With LAK on r2SCAN geometries, we obtain for an In atom (neighbours O at 2.10, 2.13, 2.17, 2.20 and 2.28 Å; nearest metal Zn at 3.08 Å; 5.01 Å from the defect) at an O vacancy (charge +1; the missing O was bonded to 2 In and 1 Ga; nearest metals In at 1.7 Å, Ga at 1.9 Å, In at 2.3 Å, Ga at 3.7 Å and Ga at 3.7 Å) in glassy InGaZnO4 (remark: not checked against measurements; a learned potential made the glass; the isotropic part lacks core polarization; this form is never the stable one in HSE06) an isotropic ¹¹⁵In HFCC of 48.4 MHz, a ¹¹⁵In A-tensor principal value (smallest by absolute value) of 46.2 MHz, an intermediate-magnitude principal value of the ¹¹⁵In hyperfine tensor of 46.4 MHz and a largest-magnitude principal value of the ¹¹⁵In hyperfine tensor of 52.5 MHz.